Crystal & Case & Method & Remark & Base-10 logarithm of the uptake rate on Mo(110) relative to HfO$_2$ at 150 °C & Base-10 logarithm of the uptake rate on Mo(110) relative to HfO$_2$ at 250 °C & Base-10 logarithm of the uptake rate on Mo(110) relative to HfO$_2$ at 350 °C \\
\hline
clean Mo(110) vs. amorphous HfO$_2$ with 6.7 OH/nm² & initial uptake of tetrakis(dimethylamido)hafnium after the inhibitor bis(dimethylamino)dimethylsilane (100 Pa; a layer with a one-molecule gap in each cell wherever it stays), 10 Pa precursor partial pressure & transition-state theory on rev-vdW-DF2//r2SCAN+rVV10 (no better than guessing on published processes) & this method missed its lab check on sticking probabilities; first steps on ideal surfaces, not a film's selectivity; one patch of a glass that a learned potential made; this approach missed its lab check on selectivity; uptake on HfO2 may be too high; uptake on Mo(110) may be too high & -3.4 & -4.7 & -5.3 \\